Calculated properties

| crystal | space group | system | functional | result |
|---|---|---|---|---|
| Ga3BP4 | P-43m | - | r²SCAN | energy of formation -0.36 eV per atom |
| CdHfO3 (cadmium hafnium oxide) | R3c, rhombohedral | neutral O vacancy (VO), 70-atom simulation cell | GGA-PBEsol | mean outward shift of the defect site's first shell of neighbours -0.087 Å; largest shift of a host atom 0.622 Å |